Calculated properties

According to BEEF-vdW, a neutral zirconium-site vacancy (V(Zr)) in AlCo2Zr2 (Immm) (cell size N_atoms = 30) has a DOS within ~0.4 eV of E_F of 0.903 states/eV per atom.
At the rev-vdW-DF2 level, SnTl2F2Br4 (C2/m) shows an average volume per atom of 27.7 Å3/atom.